Mg6Ir2Cu (space group P-3m1)
functional: PET-OMAD-S (machine-learned potential)
arithmetic mean of the Voigt and Reuss shear moduli: 33.21 GPa
Young's modulus (Voigt–Reuss–Hill average): 88.12 GPa
C11: 163.2 GPa
C12: 66.84 GPa
C13: 36.09 GPa
C33: 161.0 GPa

Sr2PdPtSn6 (space group Amm2, #38)
functional: PBEsol
D(E) averaged from about 0.2 eV below to about 0.2 eV above E_F: 0.358 states/eV per atom

GeSbTe3 (space group R3m)
functional: rVV10
lowest zone-centre optic mode frequency (negative when imaginary): 37.91 cm⁻¹

PdAu2Sn4 (space group R-3m, #166), uniaxial strain ε = +1% along [0001]
functional: MVS
D(E) averaged from about 0.2 eV below to about 0.2 eV above E_F: 0.375 states/eV per atom

MgYSn2 (space group I4/mmm)
functional: HSE06
D(E) averaged from about 0.2 eV below to about 0.2 eV above E_F: 0.396 states/eV per atom
mean Fermi velocity ⟨v_F⟩: 7.823 10⁵ m/s

Mg3Zn5Ge4 (space group P-43m)
functional: PBEsol
formation energy from the elements: -0.05 eV atom⁻¹

CsKIn2Pb2 (space group P4mm), +1.12% shear strain between [100] and [001]
functional: r2SCAN+rVV10
remark: doubtful
D(E) averaged from about 0.2 eV below to about 0.2 eV above E_F: 0.175 states/eV per atom

BiAsTe2S (space group P2/m, #10), fixed BiSbTe2S cell
functional: rVV10
remark: without LO-TO splitting
highest phonon wavenumber at q = 0 (without LO–TO splitting): 210 cm⁻¹

TaRu5Si4 (space group P4/mmm, #123), +1.5% equibiaxial strain in (110), other strain components zero
functional: r²SCAN
D(E) averaged from about 0.2 eV below to about 0.2 eV above E_F: 0.364 states/eV per atom
mean in-plane normal stress in the tension-positive convention: 8.361 GPa

V2GaC (space group R3m)
functional: LAK
formation energy from the elements: -0.56 eV atom⁻¹

ZrTa5Pd2Zn4 (space group I4/mmm, #139)
functional: PBEsol
D(E) averaged from about 0.4 eV below to about 0.4 eV above E_F: 0.812 states/eV per atom
largest normal-mode wavenumber at the simulation cell's Brillouin-zone center: 221.4 cm⁻¹

NiCuAs (space group P4/nmm, #129)
functional: HSE06
cell volume per atom: 13.3 Å^3/atom

zinc germanium nitride (space group R-3m, #166)
functional: PBEsol
elastic-constant Debye temperature T_D: 587.6 K

cadmium bromide (space group Fm-3m, #225)
functional: PET-MAD-S 1.6+D3(BJ) (machine-learned potential)
cell volume per atom: 27.2 Å^3/atom

Rb2AuCl (space group Fm-3m)
functional: RPA@r2SCAN
formation energy from the elements: -1.23 eV atom⁻¹

SnPbAuBr7 (space group P1, #1)
functional: DD-r2SCANH
theoretical minimum direct band gap: 2.260 eV